Q: What does r²SCAN give for a Zn atom (with a share of the trapped electrons; neighbours O at 1.97, 1.97 and 2.01 Å; nearest metal Zn at 2.51 Å; 5.08 Å from the defect) at an O vacancy holding one H (charge -1; as H on metal; the missing O was bonded to 4 Zn; nearest metals Zn at 1.8 Å, Zn at 1.8 Å, Zn at 2.2 Å, Zn at 2.7 Å and Zn at 3.3 Å) in amorphous Ga-Zn oxide (Ga:Zn = 1:5) (remark: such values missed their lab check; a learned potential made the glass; metals trap two of the electrons, and in HSE06 such forms are almost never as stable as charge +1; the sign means little, as η is near 1)?
A: The quadrupole coupling C_Q of ⁶⁷Zn is 9.7 MHz and the field-gradient asymmetry η is 0.98.

Q: What does PBEsol + Boltzmann transport with a constant mean free path give for orthorhombic Sr₂Pt₂Cd (space group Immm, no. 71) (r2SCAN structure, axes a < b < c) (remark: not checked against measurements)?
A: The transverse orbital magnetoresistance Δρ/ρ (averaged over three axes, with field times mean free path at 100 T nm) is 0.93 %, the transverse orbital magnetoresistance Δρ/ρ (averaged over three axes, with field times mean free path at 1000 T nm) is 30 %, the longitudinal orbital magnetoresistance Δρ/ρ (averaged over three axes, with field times mean free path at 100 T nm) is 0.46 % and the longitudinal orbital magnetoresistance Δρ/ρ (averaged over three axes, with field times mean free path at 1000 T nm) is 13 %.

Task: estimate the RPBE-D3//r²SCAN+rVV10 result for SiH(NMe2)3 adsorbed on bare anatase TiO2(101) (coverage 0.86 per nm², intact) (remark: not checked against measurements; at best metastable, as a reacted form is lower in r2SCAN+rVV10).
Answer: adsorption energy (negative if bound) -1.36 eV

Q: What does PBEsol on rescaled r²SCAN geometries give for an isolated 1.17 nm thick (001) slab of tetragonal MoSi₂ (space group I4/mmm, no. 139) (9 atomic layers, both faces Si-terminated and cut 1.29 Å above the next Mo layer, with 9.7 O atoms/nm² adsorbed in an ordered layer on the top face, 300 K, current along [110]) (remark: not checked against measurements; partly reconstructed from the ideal cut)?
A: The ballistic conductance per width (Fermi level shifted by -0.2 eV) is 4.49 G₀/nm, the ballistic conductance per width (Fermi level shifted by -0.1 eV) is 3.34 G₀/nm, the ballistic conductance per width (Fermi level shifted by +0.1 eV) is 4.87 G₀/nm and the ballistic conductance per width (Fermi level shifted by +0.2 eV) is 6.09 G₀/nm.

Task: estimate the r²SCAN ΔSCF result for the carbon–carbon complex (C_O–C_O) in alpha-quartz SiO₂ (charge 0, atom: C with 1 C at 1.39 Å and 2 Si at 1.86 to 1.89 Å, part of the defect) (remark: such values missed their lab check).
Answer: core-level C 1s binding-energy shift (relative to C on Si's site at charge 0) -7.95 eV, initial-state part of the C 1s shift (relative to C on Si's site at charge 0) -6.64 eV and final-state (screening) part of the C 1s shift (relative to C on Si's site at charge 0) -1.31 eV

Task: estimate the harmonic transition-state theory on RPBE//rev-vdW-DF2 result for the reaction Ru(CH3C(CH)CHC(CH2)CH3)(EtCp)* → Ru(EtCp)* + CH3C(CH)CHC(CH2)CH3* on Ru(0001) (remark: the barrier may be far too high, as the path may not begin at the reactant's lowest pose).
Answer: log10 of the forward rate constant in s⁻¹ (200 °C) 9.8, log10 of the forward rate constant in s⁻¹ (300 °C) 10.3, log10 of the forward rate constant in s⁻¹ (400 °C) 10.7 and log10 of the backward rate constant in s⁻¹ (300 °C, per site at unit coverages) 5.6

Task: estimate the r²SCAN+rVV10 with PBEsol's Born charges and ε∞ result for a (110) superlattice of rutile TiO2 and SiO2 (1 and 3 cation planes in turn, stress-free, space group Pmm2, the ideal rutile cell's axes a ≤ b, single domain at 0 K and fixed strain) (remark: this method missed its lab check; undoped rutile TiO2 comes out much too soft).
Answer: lowest principal static permittivity 16.5, middle principal static permittivity 19.0 and highest principal static permittivity 20.1

Task: estimate the GGA-PBEsol result for the bcc-Mo(110)/IrAl(110) (CsCl structure) heterointerface (listed from the bottom up, matched at 4:2 surface cells, strained by up to 2.6%, close-packed rows parallel) (remark: the same calculation in r2SCAN missed its lab check; an idealized interface).
Answer: work of adhesion (between the lower Mo and the upper IrAl) 5.03 J/m²

Q: What does scalar-relativistic ωB97M-V give for an isolated pair of neutral C and V atoms (lowest electronic state found, head-on collision, by centre-of-mass energy) (remark: not checked against measurements)?
A: The distance of closest approach (at 1000 eV) is 0.3285 Å and the distance of closest approach (at 3000 eV) is 0.201 Å.

Task: estimate the PBE0-D3(BJ) result for the gas-phase reaction SnCl2(CO) → SnCl2 + CO (remark: not checked against measurements; a ligand is only loosely held).
Answer: bond dissociation enthalpy at 298 K 19.2 kJ/mol and reaction entropy at 298 K and 1 bar 118 J/(mol K)

Task: estimate the r²SCAN+rVV10 result for the reaction HfCl4 → HfCl3* + Cl* on bare Si-Co-Si-terminated CoSi₂(111) surface (1.10 nm² cell) (remark: an unconfirmed saddle).
Answer: Bader charge of the reacting Si atom at the transition state 0.87 e, Bader charge of the reacting Hf atom at the transition state 2.24 e and Bader charge of the reacting Cl atom at the transition state -0.73 e

Q: What does r²SCAN on r²SCAN+rVV10 geometries give for intact adsorbed SiMe3(NMe2) on bare TiN (100) substrate (coverage 0.86 per nm²)?
A: The work function with the adsorbate is 2.05 eV.

Task: estimate the r²SCAN+rVV10 result for the reaction BH* → B* + H* (decomposition of an adsorbed fragment; the group's H moves to a surface Ge atom that is two bonds from its site) bridging the two atoms of one dimer (Ge and Ge) on otherwise clean Si(001)-2×1, with its top layer of Ge (2.36 nm² cell).
Answer: H-Ge distance at the transition state (a bond that the reaction forms) 1.67 Å, B-H distance at the transition state (a bond that the reaction breaks) 1.82 Å and lower bound on the transition state's imaginary frequency 835 cm-1

Task: estimate the r²SCAN on r²SCAN+rVV10 geometries result for a Ti atom (in Cl3Ti; bonded to 3 Cl, and to 3 Si and 4 Ni of the surface) of reacted TiCl4 (split into Cl3Ti (on Ni and Si) and Cl (on Si)) on bare NiSi(010), in the setting Pnma, whose b is the shortest axis (coverage 0.89 per nm²) (remark: the thin slab distorts; the surface is metastable, as it has a lower form; other products may be lower).
Answer: Bader charge of Ti (ground state) 1.58 e, Bader charge of Ti (with the core hole, counting its charge) 1.19 e and adsorbate's gain of Bader electrons with the core hole (which overstates the charge transfer) 1.33

Q: What does ωB97M-V without VV10//ωB97X-D3(BJ) give for gaseous InMe2(SiCl3) (name: dimethyl(trichlorosilyl)indium)?
A: The dipole moment is 3.29 D.

Task: estimate the CCSD(T)//ωB97X-D3(BJ) result for gaseous HNiPr2 (name: diisopropylamine).
Answer: vertical ionization energy 8.51 eV and adiabatic ionization energy 7.82 eV